Compound & Case & Theory & Remark & Result \\
\hline
AlH(CH3)2* → Al(CH3)2* + H*, Al/Ni-terminated NiAl(110), 1.2 iPr-dad nm⁻² precoverage & 1.64 nm² cell, iPr-dad: 1,4-diisopropyl-1,4-diazabutadiene & harmonic transition-state theory on r²SCAN+rVV10//rev-vdW-DF2 & the same calculation in rev-vdW-DF2 missed its lab check on clean surfaces' barriers & log10(k1/s⁻¹), forward step, T = 200 °C 13.0; log10(k1/s⁻¹), forward step, T = 300 °C 13.1; log10(k1/s⁻¹), forward step, T = 400 °C 13.1; log₁₀(k_−1/s⁻¹), reverse step, per site with θ = 1 for each reacting adsorbate, T = 300 °C 10.8; log10(sr) at 300 °C, with sr the reactive sticking coefficient without blocking by the layer 0.0 \\
reaction Rh(EtCp)(CO)2* → Rh(cyclo[C(CHCH3)CHCHCHCH])(CO)2* + H* on Rh(111) precovered with 10.2 O per nm² & 1.57 nm² cell & harmonic transition-state theory on RPBE//rev-vdW-DF2 & the barrier may be far too high, as the path may not begin at the reactant's lowest pose; may be too fast, as any rise to the separated fragments isn't counted; the reactant is unbound in this method, so this means little & log10(k1/s⁻¹), forward step, T = 200 °C -4.2; log10(k1/s⁻¹), forward step, T = 300 °C -1.1; log10(k1/s⁻¹), forward step, T = 400 °C 1.1 \\
the reaction BOC(CH3)(CHC(CH3)(O))* → acac* + B* on Pt(111) & acac: acetylacetonate & harmonic transition-state theory on r²SCAN+rVV10//rev-vdW-DF2 & the same calculation in rev-vdW-DF2 missed its lab check on barriers & log10(k1/s⁻¹), forward step, T = 200 °C -4.5; log10(k1/s⁻¹), forward step, T = 300 °C -1.2; log10(k1/s⁻¹), forward step, T = 400 °C 1.0; log₁₀(k_−1/s⁻¹), reverse step, per site with θ = 1 for each reacting adsorbate, T = 300 °C 10.3 \\
the reaction SiCl4* → SiCl3* + Cl* on Ru/Si-terminated CsCl-type RuSi(110) precovered with 12.3 O per nm² & 0.97 nm² cell & harmonic transition-state theory on RPBE//rev-vdW-DF2 & the surface itself rearranges; the layer rearranges into a lower form than its reference; an adsorbed state may be short-lived; the layer has a lower arrangement that the search missed; counts from the reactant's rearranged layer; the search may have missed a lower arrangement of the layer; may include a further rebuilding of the surface; only an estimate, as no saddle converged; may be too fast, as any rise to the separated fragments isn't counted; DFT didn't follow the whole path; the reactant is unbound in this method, so this means little & log10(k1/s⁻¹), forward step, T = 200 °C -12.2; log10(k1/s⁻¹), forward step, T = 300 °C -7.8; log10(k1/s⁻¹), forward step, T = 400 °C -4.8 \\
W(CH3)Br4* → WBr4* + CH3* on W(110) & - & harmonic transition-state theory on optB88-vdW//rev-vdW-DF2 & the same calculation in rev-vdW-DF2 missed its lab check on barriers; the saddle has no imaginary mode on a rigid slab; further bonds break past the saddle & log10(k1/s⁻¹), forward step, T = 200 °C 12.1; log10(k1/s⁻¹), forward step, T = 300 °C 12.1; log10(k1/s⁻¹), forward step, T = 400 °C 12.2 \\
reaction Ni(CH2CHCH2)(Cp)* → Ni(CH2CCH2)(Cp)* + H* on Si-terminated NiSi2(111) precovered with 5.2 I per nm² & 1.15 nm² cell & harmonic transition-state theory on optB88-vdW//rev-vdW-DF2 & the same calculation in rev-vdW-DF2 missed its lab check on clean surfaces' barriers; may be too fast, as any rise to the separated fragments isn't counted & log10(k1/s⁻¹), forward step, T = 200 °C 3.3; log10(k1/s⁻¹), forward step, T = 300 °C 5.0; log10(k1/s⁻¹), forward step, T = 400 °C 6.2 \\
CH2CHCH(a) → C2H2(a) + CH2(a), CoSi2(110), Co/Si termination & - & harmonic transition-state theory on rev-vdW-DF2 & this method missed its lab check on barriers & log10(k1/s⁻¹), forward step, T = 200 °C 0.6; log10(k1/s⁻¹), forward step, T = 300 °C 2.8; log10(k1/s⁻¹), forward step, T = 400 °C 4.3; log₁₀(k_−1/s⁻¹), reverse step, per site with θ = 1 for each reacting adsorbate, T = 300 °C 2.2 \\
reaction HI* → H* + I* on Ru(0001) precovered with 3.1 Me-amd per nm² & 1.59 nm² cell, Me-amd: N,N'-dimethylacetamidinate & harmonic transition-state theory on optB88-vdW//rev-vdW-DF2 & the same calculation in rev-vdW-DF2 missed its lab check on clean surfaces' barriers; the saddle is mainly another motion than the bond's breaking & log10(k1/s⁻¹), forward step, T = 200 °C 7.9; log10(k1/s⁻¹), forward step, T = 300 °C 8.7; log10(k1/s⁻¹), forward step, T = 400 °C 9.2; log₁₀(k_−1/s⁻¹), reverse step, per site with θ = 1 for each reacting adsorbate, T = 300 °C -9.0 \\
reaction H2* + Br* → HBr* + H* on Si-terminated ZrSi2(021) (axes c < a < b) & - & harmonic transition-state theory on RPBE//rev-vdW-DF2 & - & log10 of the forward rate constant in s⁻¹ at 200 °C, per site at unit coverages -0.2; log10 of the forward rate constant in s⁻¹ at 300 °C, per site at unit coverages 2.1; log10 of the forward rate constant in s⁻¹ at 400 °C, per site at unit coverages 3.7; log₁₀(k_−1/s⁻¹), reverse step, per site with θ = 1 for each reacting adsorbate, T = 300 °C 9.8 \\
H elimination from adsorbed SiH3CH3 to adsorbed SiH2CH3 on Si-terminated PtSi(011) (lattice axes b < a < c) carrying 6.3 Cl/nm² & 1.58 nm² cell & harmonic transition-state theory on optB88-vdW//rev-vdW-DF2 & the same calculation in rev-vdW-DF2 missed its lab check on clean surfaces' barriers; the surface itself rearranges & log10(k1/s⁻¹), forward step, T = 200 °C 4.0; log10(k1/s⁻¹), forward step, T = 300 °C 5.1; log10(k1/s⁻¹), forward step, T = 400 °C 5.9; log₁₀(k_−1/s⁻¹), reverse step, per site with θ = 1 for each reacting adsorbate, T = 300 °C 7.9; log10(sr) at 300 °C, with sr the reactive sticking coefficient without blocking by the layer -7.5 \\
the reaction SiH3Cl* → SiH3* + Cl* on Ni/Si-terminated NiSi(111) precovered with 2.6 PF3 per nm² & 1.16 nm² cell & harmonic transition-state theory on r²SCAN+rVV10//rev-vdW-DF2 & the same calculation in rev-vdW-DF2 missed its lab check on clean surfaces' barriers; an adsorbed state may be short-lived & log10(k1/s⁻¹), forward step, T = 200 °C 5.6; log10(k1/s⁻¹), forward step, T = 300 °C 6.7; log10(k1/s⁻¹), forward step, T = 400 °C 7.5 \\
the reaction Hf(MeCp)2(CH3)* → Hf(MeCp)(CH3)* + (MeCp)* on Hf/N-terminated HfN(100) & - & harmonic transition-state theory on rev-vdW-DF2 & this method missed its lab check on barriers; DFT didn't follow the whole path & log10(k1/s⁻¹), forward step, T = 200 °C 5.1; log10(k1/s⁻¹), forward step, T = 300 °C 6.7; log10(k1/s⁻¹), forward step, T = 400 °C 7.7; log₁₀(k_−1/s⁻¹), reverse step, per site with θ = 1 for each reacting adsorbate, T = 300 °C -1.5 \\
reaction Ir(MeCp)(cod)* → Ir(cyclo[C(CH2)CHCHCHCH])(cod)* + H* on Ir(211) precovered with 7.7 O per nm² & 1.82 nm² cell, cod: 1,5-cyclooctadiene & harmonic transition-state theory on r²SCAN+rVV10//rev-vdW-DF2 & the same calculation in rev-vdW-DF2 missed its lab check on clean surfaces' barriers; an adsorbed state may be short-lived; may be too fast, as any rise to the separated fragments isn't counted & log10(k1/s⁻¹), forward step, T = 200 °C 5.0; log10(k1/s⁻¹), forward step, T = 300 °C 6.0; log10(k1/s⁻¹), forward step, T = 400 °C 6.7 \\
adsorbed CuI splitting into Cu* and I* on the Al-terminated θ-CuAl2 (001) facet precovered with 21.9 Cu per nm² & 1.46 nm² cell & harmonic transition-state theory on optB88-vdW//rev-vdW-DF2 & the same calculation in rev-vdW-DF2 missed its lab check on clean surfaces' barriers; the surface itself rearranges; the layer rearranges into a lower form than its reference; an adsorbed state may be short-lived; it may split as it lands; the layer has a lower arrangement that the search missed; the barrier may be far too high, as the path may not begin at the reactant's lowest pose; counts from the reactant's rearranged layer; the top may be too high, as its layer is in a higher form than the reactant's; the layer is metastable & log10(k1/s⁻¹), forward step, T = 200 °C 2.5; log10(k1/s⁻¹), forward step, T = 300 °C 4.4; log10(k1/s⁻¹), forward step, T = 400 °C 5.7 \\
surface step Si2H6* + F* → SiH3SiH2* + HF* on the Si-terminated (111) surface of C54 TiSi2 with 15.4 pre-adsorbed F per nm² & 1.36 nm² cell & harmonic transition-state theory on rev-vdW-DF2 & this method missed its lab check on clean surfaces' barriers; the surface itself rearranges; the layer rearranges into a lower form than its reference; it may split as it lands; an adsorbed state may be short-lived; the layer has a lower arrangement that the search missed; may include a further rebuilding of the surface & log10 of the forward rate constant in s⁻¹ at 200 °C, per site at unit coverages -11.3; log10 of the forward rate constant in s⁻¹ at 300 °C, per site at unit coverages -7.3; log10 of the forward rate constant in s⁻¹ at 400 °C, per site at unit coverages -4.6 \\
cyclo[CH(SiI)CHCHCHCH]* dissociation to cyclo[CH(Si)CHCHCHCH]* + I* over the Sc/Si-terminated (010) surface of ScSi (indexed with c < a < b) & - & harmonic transition-state theory on optB88-vdW//rev-vdW-DF2 & the same calculation in rev-vdW-DF2 missed its lab check on barriers & log10(k1/s⁻¹), forward step, T = 200 °C 11.6; log10(k1/s⁻¹), forward step, T = 300 °C 11.7; log10(k1/s⁻¹), forward step, T = 400 °C 11.8; log₁₀(k_−1/s⁻¹), reverse step, per site with θ = 1 for each reacting adsorbate, T = 300 °C -3.1 \\